Calculated properties

transition-state theory on rev-vdW-DF2//r2SCAN+rVV10 run on a-MoO3 with 4.1 OH/nm² (Mo native oxide model), reaction O-H* + HfCp(OMe)3 → O-Hf(OMe)3* + CpH (HfCp(OMe)3 = (cyclopentadienyl)trimethoxohafnium), A = 1.46 nm², P = 10 Pa (remark: this method missed its lab check on sticking probabilities; includes a rearrangement of the surface; one patch of a glass that a learned potential made; with estimated vibrations) finished: log10 of the site-normalized net reaction rate in s⁻¹ at 150 °C, with competing channels neglected = 3.6, log10 of the site-normalized net reaction rate in s⁻¹ at 250 °C, with competing channels neglected = 2.8, log10 of the site-normalized net reaction rate in s⁻¹ at 350 °C, with competing channels neglected = 1.6, log10 of the site-normalized net reaction rate in s⁻¹ at 450 °C, with competing channels neglected = 0.7
HSE06 on r2SCAN geometries run on amorphous In-Ga-Zn oxide (In:Ga:Zn = 10:1:1), In atom (neighbours O at 2.15, 2.16, 2.17 and 2.17 Å; nearest metal In at 3.24 Å; 1.95 Å from the defect) with the most spin in its sphere at an O vacancy (charge +1; the missing O was bonded to 3 In; nearest metals In at 2.0 Å, In at 2.2 Å, In at 2.3 Å, In at 3.1 Å and In at 3.6 Å) (remark: a learned potential made the glass; it may ionize in a larger cell; this form is never the stable one in HSE06) finished: atomic s spin population ρs in the PAW sphere = 0.094 electrons, on-site p spin magnetisation within the PAW radius = 0.063 electrons, l = 2 spin population in the atom's PAW augmentation sphere = 0.009 electrons